Simulation summary

Compound, System, Theory, Theoretical smallest direct gap [eV], experiment
wurtzite BeSe, "(11-20) biaxial strain, ε = +1.5%", HSE06 hybrid DFT, 4.897, "unstrained BeSe (zincblende, F-43m): smallest direct gap = 5.5 eV (direct gap at zone centre)"